formula  system  theory  remark  result
the reaction Mo(acac)3(g) + 15/16 Si2H6(g) → Mo(s) + 15/8 SiH3OC(CH3)(CHC(CH3)(O))(g) + 9/16 CH2CCHCCH(g) + 9/16 CH3CHO(g) + 27/16 HCHO(g)  acac: acetylacetonate  r2SCAN+rVV10//rev-vdW-DF2  this method missed its lab check, putting depositions too far uphill  ZPE-uncorrected reaction energy (electronic energies only) 5.51 eV; reaction free energy at 200 °C with each gas at 1 bar 2.92 eV; reaction free energy at 300 °C with each gas at 1 bar 2.43 eV; reaction free energy at 400 °C with each gas at 1 bar 1.95 eV
Cl-terminated m-HfO2(-111) (9.2 Cl nm⁻²)  ligand transfer Cl* + Zn(CH3)2 → CH3* + ZnCl(CH3), which hands CH3 to a top Hf atom (originally bonded to 4 O and 3 Cl), surface unit cell of 1.31 nm²  ωB97M-V//r2SCAN+rVV10  r2SCAN+rVV10 missed its lab check on barriers; a far lower form of the product probably exists; includes the strain of a crowded layer  E_a,rev (from the adsorbed products) 0.05 eV
hydroxylated α-Al2O3(0001), with 15.3 bridging OH per nm²  band of the Al-O stretch of OH bonded to two Al and Hf (mixed with the Hf-O stretch of OH bonded to Hf; one mode per cell) at the reacting site after the step O-HfCl3* + H2O → O-HfCl2(OH)* + HCl (earlier: HfCl4 binds at O-H and loses Cl as HCl), 1.4 nm² cell  rev-vdW-DF2  not checked against measurements; the product may have lower forms; less sure, as it couples to atoms that were held  absolute IR intensity A per cell (E-field perpendicular to the surface) 4.1 km/mol
2H-phase MoS2 (P63/mmc) with 2.08% Cl-for-S substitution (dopant concentration 7.7×10²⁰ cm⁻³)  bulk layered, fixed cell of the undoped crystal (r2SCAN+rVV10), periodic neutral dopants, mirror-only m site, SOC excluded  r2SCAN on r2SCAN+rVV10 geometries  not checked against measurements; another form is close in energy, and other methods may prefer it  shift on doping of the fourth-lowest level into which the conduction band edge splits (majority spin) 0.021 eV; spectral weight of the fourth-lowest level into which the conduction band edge splits (majority spin) 17 %